Computed values

Al7P4SbAs2 in P1
functional: PET-MAD-S 1.6 (machine-learned potential)
polycrystalline longitudinal sound velocity: 6.365 km s⁻¹
aggregate shear-wave velocity V_S: 3.671 km s⁻¹
elastic Debye temperature θ_D: 430.9 K

Pd3ZnIn2 in P4/mmm, (101) surface, 12.0 Å film
functional: DFT (LDA)
electronic density of states near the Fermi level (within about 0.2 eV): 0.383 states/eV per atom

AgCuY in I4mm, point defect Ca_Y, 1 in 9
functional: DFT-r2SCAN
energy of substitution: 0.5 eV

Al3Rh2 in P-3m1, (10-10) face, 10.8 Å film
functional: HISS
remark: doubtful: it includes the strain energy of another functional's geometry
surface energy per unit area: 2.1 J m-2